DFT results

At the r2SCAN level, the (111) face of Pt2Sn3Sb (Pn-3m, cubic) shows a surface energy of 0.4 J/m2.
At the r2SCAN level, KCu3Au2 (P6/mmm) shows a rigidity modulus of 36 GPa and a Young's modulus of 94 GPa.
At the r2SCAN level, the (001) face of Be2Mn2Al3Rh5Se16 (P2/m, monoclinic) shows a surface energy of 0.6 J/m2.
According to r2SCAN, HfTeS (P-3m1) has a volume of 28 Å³ per atom.
At the r2SCAN level, CaThNb2O8 (C2, monoclinic) shows a percentage of the positive CTE contribution offset by negative-Grüneisen modes at 300 K (r2SCAN) of 0.00 %, a minimum principal CTE α_min at 300 K (r2SCAN) of -22.9 ×10⁻⁶ K⁻¹, a maximum directional CTE α_max (r2SCAN, 300 K) of 45.5 ×10⁻⁶ K⁻¹, a difference between the largest and smallest axial coefficients of thermal expansion at 300 K from r2SCAN of 68.3 ×10⁻⁶ K⁻¹ and a r2SCAN linear CTE along the least expanding axis at 300 K of -22.9 ×10⁻⁶ K⁻¹.
At the r2SCAN level, Ti2WB2C2 (P-6m2, hexagonal) shows a volume of 10 Å³ per atom.
According to r2SCAN+rVV10, Ti3Ta (Fm-3m, cubic) has a mass density of 7.80 g/cm³, an energy relative to competing phases of 109 meV per atom, an atomization energy per atom of 5.63 eV/atom and an electronic DOS g(EF) of 1.38 per eV per atom.
At the r2SCAN level, Sc6Sb2SeBr6 (P-31m, trigonal) shows a rigidity modulus of 12 GPa and a Young's modulus of 31 GPa.
At the optB86b-vdW level, HfSe3 (P2_1/m, monoclinic) shows an enthalpy of formation of -1.0 eV/atom.
According to r2SCAN+rVV10, Si2S3 (R-3, rhombohedral) has a mass density of 2.22 g/cm³, an energy relative to competing phases of 29 meV per atom and an atomization energy per atom of 4.42 eV/atom.
According to r2SCAN, Li2Rh (P6/mmm, hexagonal) has a mass density of 4.88 g/cm³, an energy relative to competing phases of 25 meV per atom, an atomization energy per atom of 3.00 eV/atom and an electronic DOS g(EF) of 0.28 per eV per atom.
At the r2SCAN+U level, TlCuO (C2/c, monoclinic) shows an enthalpy of formation of -0.6 eV/atom.
According to HSE06, Na2Ga3N3H2 (R3m, rhombohedral) has a computed VBM–CBM gap of 2.6 eV.
According to LDA, LiSrAl3 (I-4m2, tetragonal) has an enthalpy of formation of -0.2 eV/atom.
At the r2SCAN level, ScCo2In (Fm-3m) shows a mass density of 7.48 g/cm³, an energy relative to competing phases of 60 meV per atom, an atomization energy per atom of 4.19 eV/atom and an electronic DOS g(EF) of 0.55 per eV per atom.
At the r2SCAN level, Ac2MgO4 (I4/mmm, tetragonal) shows a volume of 15 Å³ per atom.